Computed values

Within PBEsol on r²SCAN+rVV10 geometries, CaTiO3 (perovskite, 8 f.u.) with 1 Sc-for-Ti and 1 Nb-for-Ti substitutions (most stable configuration found, fully relaxed, P1 symmetry, pseudocubic a ≤ b ≤ c) (remark: not checked against measurements) is found to have an average a-axis dynamical effective charge of calcium of 2.41 e, a mean calcium dynamical effective charge along the b axis of 2.44 e, an average Born effective charge of Ca along the c axis of 2.48 e, an average a-axis dynamical effective charge of titanium of 6.68 e, a mean titanium dynamical effective charge along the b axis of 6.60 e and an average Born effective charge of Ti along the c axis of 6.57 e.

perovskite-structured CaTiO3 ((001) film at +3% biaxial strain, space group Pmn21, pseudocubic axes a ≤ b) was studied in PBEsol on r²SCAN+rVV10 geometries (remark: not checked against measurements), where its average a-axis dynamical effective charge of calcium equals 2.50 e, its mean calcium dynamical effective charge along the b axis equals 2.50 e, its average Born effective charge of Ca along the c axis equals 2.40 e, its average a-axis dynamical effective charge of titanium equals 5.76 e, its mean titanium dynamical effective charge along the b axis equals 5.76 e and its average Born effective charge of Ti along the c axis equals 6.75 e.